At the r2SCAN+U level, monoclinic RuCoSrO5 (C2/c) (remark: elastically unstable) shows an elastic constant (C11) of 168 GPa, an elastic constant (C12) of 79.5 GPa, an elastic constant (C13) of 68.5 GPa, an elastic constant (C22) of 255 GPa, an elastic constant (C23) of 95.7 GPa and an elastic constant (C33) of 227 GPa.
At the r2SCAN+rVV10 level, VS2 (P63mc) shows an elastic constant (C11) of 184 GPa, an elastic constant (C12) of 56.2 GPa, an elastic constant (C13) of 10.8 GPa, an elastic constant (C33) of 40.6 GPa and an elastic constant (C44) of 11.5 GPa.
At the DFT (r2SCAN) level, orthorhombic Pt5Ni6Fe (Immm) shows an elastic constant (C11) of 317 GPa, an elastic constant (C12) of 188 GPa, an elastic constant (C13) of 186 GPa, an elastic constant (C22) of 282 GPa, an elastic constant (C23) of 183 GPa and an elastic constant (C33) of 326 GPa.
At the r2SCAN+rVV10 level, triclinic C24H34CoN2O10 (P-1) shows an elastic constant (C11) of 23.8 GPa, an elastic constant (C12) of 13.9 GPa, an elastic constant (C13) of 20.6 GPa, an elastic constant (C22) of 29.3 GPa, an elastic constant (C23) of 19.2 GPa and an elastic constant (C33) of 43.8 GPa.
According to DFT (r2SCAN), Y3CoB7 (Cmcm) has an elastic constant (C44) of 153 GPa, an elastic constant (C55) of 144 GPa and an elastic constant (C66) of 144 GPa.
At the DFT (r2SCAN) level, tetragonal Ga2InIr3 (P4/mmm) shows an elastic constant (C11) of 371 GPa, an elastic constant (C12) of 125 GPa, an elastic constant (C13) of 180 GPa, an elastic constant (C33) of 305 GPa, an elastic constant (C44) of 74.6 GPa and an elastic constant (C66) of 78.1 GPa.
At the DFT (r2SCAN) level, Sc2Zr5O13 (R3) shows an elastic constant (C11) of 341 GPa, an elastic constant (C12) of 131 GPa, an elastic constant (C13) of 160 GPa, an elastic constant (C33) of 310 GPa, an elastic constant (C44) of 120 GPa and an elastic constant (C14) of 24.1 GPa.
At the DFT (r2SCAN) level, triclinic Ag2PdS2O8 (P-1) shows an elastic constant (C24) of -2.4 GPa, an elastic constant (C25) of 5.0 GPa, an elastic constant (C26) of 1.3 GPa, an elastic constant (C34) of 0.8 GPa, an elastic constant (C35) of 7.2 GPa and an elastic constant (C36) of 5.2 GPa.
At the DFT (r2SCAN) level, monoclinic Ga2RuLa2 (C2/m) shows an elastic constant (C11) of 97.3 GPa, an elastic constant (C12) of 54.6 GPa, an elastic constant (C13) of 40.6 GPa, an elastic constant (C22) of 113 GPa, an elastic constant (C23) of 43.3 GPa and an elastic constant (C33) of 119 GPa.
At the r2SCAN+U level, tetragonal Ni2MgO4 (I41/amd) shows an elastic constant (C11) of 299 GPa, an elastic constant (C12) of 80.2 GPa, an elastic constant (C13) of 133 GPa, an elastic constant (C33) of 225 GPa, an elastic constant (C44) of 87.7 GPa and an elastic constant (C66) of 27.5 GPa.
According to DFT (r2SCAN), Cs4Mg3H10 (Cmce) has an elastic constant (C44) of 15.1 GPa, an elastic constant (C55) of 14.3 GPa and an elastic constant (C66) of 11.8 GPa.
At the DFT (r2SCAN) level, Nb2CAs MAX phase shows an elastic constant (C11) of 350 GPa, an elastic constant (C12) of 120 GPa, an elastic constant (C13) of 160 GPa, an elastic constant (C33) of 374 GPa and an elastic constant (C44) of 171 GPa.
According to DFT (r2SCAN), orthorhombic RuSbP (Pmn21) has an elastic constant (C11) of 258 GPa, an elastic constant (C12) of 104 GPa, an elastic constant (C13) of 37.5 GPa, an elastic constant (C22) of 293 GPa, an elastic constant (C23) of 101 GPa and an elastic constant (C33) of 371 GPa.
According to DFT (r2SCAN), tetragonal ordered Ta0.5Nb0.5Mo (P4/mmm) has an elastic constant (C11) of 400 GPa, an elastic constant (C12) of 152 GPa, an elastic constant (C13) of 152 GPa, an elastic constant (C33) of 398 GPa, an elastic constant (C44) of 58.2 GPa and an elastic constant (C66) of 60.8 GPa.
According to DFT (r2SCAN), orthorhombic Fe2VB4 (Immm) has an elastic constant (C44) of 192 GPa, an elastic constant (C55) of 219 GPa and an elastic constant (C66) of 215 GPa.
According to DFT (r2SCAN), trigonal Al2Au2AgSc (P-3m1) has an elastic constant (C11) of 212 GPa, an elastic constant (C12) of 99.7 GPa, an elastic constant (C13) of 82.6 GPa, an elastic constant (C33) of 123 GPa, an elastic constant (C44) of 39.2 GPa and an elastic constant (C14) of 0.2 GPa.
According to DFT (r2SCAN), monoclinic Ru2Sm3Ge4 (C2/m) has an elastic constant (C11) of 149 GPa, an elastic constant (C12) of 88.1 GPa, an elastic constant (C13) of 53.4 GPa, an elastic constant (C22) of 182 GPa, an elastic constant (C23) of 59.0 GPa and an elastic constant (C33) of 215 GPa.
At the r2SCAN+rVV10 level, triclinic C24H20N2O12 (P-1) shows an elastic constant (C44) of 11.5 GPa, an elastic constant (C55) of 6.8 GPa, an elastic constant (C66) of 6.8 GPa, an elastic constant (C14) of 2.2 GPa, an elastic constant (C15) of -3.6 GPa and an elastic constant (C16) of -2.7 GPa.
According to r2SCAN+rVV10, Ba3CaPd2 (C2/m) has an elastic constant (C44) of 6.2 GPa, an elastic constant (C55) of 5.4 GPa, an elastic constant (C66) of 9.6 GPa, an elastic constant (C15) of 2.1 GPa, an elastic constant (C25) of 1.3 GPa and an elastic constant (C35) of 5.0 GPa.
At the r2SCAN+rVV10 level, tetragonal RhRb4GeCl12 (P4/mmm) shows an elastic constant (C11) of 34.2 GPa, an elastic constant (C12) of 4.9 GPa, an elastic constant (C13) of 15.5 GPa, an elastic constant (C33) of 29.7 GPa, an elastic constant (C44) of 13.0 GPa and an elastic constant (C66) of 6.4 GPa.
At the r2SCAN+U level, triclinic IrNiSr2O6 (P1) shows an elastic constant (C44) of 70.1 GPa, an elastic constant (C55) of 14.6 GPa, an elastic constant (C66) of 21.8 GPa, an elastic constant (C14) of -5.3 GPa, an elastic constant (C15) of 1.0 GPa and an elastic constant (C16) of -2.1 GPa.
At the DFT (r2SCAN) level, orthorhombic CuPt2Ca2 (Immm) shows an elastic constant (C44) of 26.2 GPa, an elastic constant (C55) of 26.1 GPa and an elastic constant (C66) of 52.9 GPa.
At the DFT (r2SCAN) level, orthorhombic VTi5 (Amm2) shows an elastic constant (C44) of 54.2 GPa, an elastic constant (C55) of 33.2 GPa and an elastic constant (C66) of 52.5 GPa.
At the r2SCAN+U level, La4Co3FeO12 (P-1) shows an elastic constant (C24) of 9.0 GPa, an elastic constant (C25) of 1.6 GPa, an elastic constant (C26) of 7.6 GPa, an elastic constant (C34) of -12.1 GPa, an elastic constant (C35) of -4.1 GPa and an elastic constant (C36) of 0.9 GPa.